Calculated properties

Calculations on R-3m PtCoO2(01-12) on P21/c ZrO2(11-1) with r2SCAN+rVV10 with HSE06 band edges (remark: this method failed a lab check: a barrier's change between two metals on one substrate) yield an electron barrier height of 2.12 eV and a hole barrier height of 3.09 eV.

Calculations on cubic FeNi₃(111) on cubic Xe(111) with r2SCAN+rVV10 with HSE06 band edges (remark: this method failed a lab check: a barrier's change between two metals on one substrate) yield an electron barrier height of 3.49 eV and a hole barrier height of 3.48 eV.

With r2SCAN+rVV10, we obtain for a tetragonal BaS₃(100)/tetragonal Ba₂SnO₄(001) junction an ideal work of separation (W_sep) of 0.316 J m-2, a shortest distance across the interface of 3.13 Å and an interface dipole Δ of 0.798 eV.

Calculations on the SrTiO₃/KTaₓNb₁₋ₓO₃ (x = 0.75) heterojunction on a (001) KTa₀.₇₅Nb₀.₂₅O₃ substrate with a dielectric-dependent hybrid + SOC (remark: this method failed a lab check: barrier for electrons) yield a conduction band lineup (KTa₀.₇₅Nb₀.₂₅O₃ measured from SrTiO₃) of -0.276 eV.

Calculations on Pm-3m NbRh3(110) on Fd-3m La2Zr2O7(110) with r2SCAN+rVV10 (remark: this method failed a lab check: work of separation) yield an ideal work of separation (W_sep) of 1.63 J m-2.

Calculations on trigonal MgCl₂(0001) on an orthorhombic Na₂PtO₂(001) substrate with r2SCAN+rVV10 with HSE06 band edges yield a valence band lineup (MgCl₂ measured from Na₂PtO₂) of -5.45 eV and a conduction band lineup (MgCl₂ measured from Na₂PtO₂) of -1.63 eV.

With r2SCAN+rVV10, we obtain for a hexagonal C(0001)/monoclinic HfS₃(001) junction a shortest distance across the interface of 3.29 Å and an interface dipole Δ of -0.758 eV.

Calculations on Pmmn Ag3Sn(100) on F-43m BAs(111)A, fit 2 with r2SCAN+rVV10 (remark: this method failed a lab check: work of separation) yield an ideal work of separation (W_sep) of 1.55 J m-2.